Computed values

| Formula | Symmetry | Method | Remark | Largest atomic moment [μB] | Magnetisation [T] | Lead of parallel spins over the best other order [meV per magnetic atom] |
|---|---|---|---|---|---|---|
| AlVW2O8 | P2/c | r2SCAN+U | the magnetic order is undecided | 1.52 | 0.00 | -0.2 |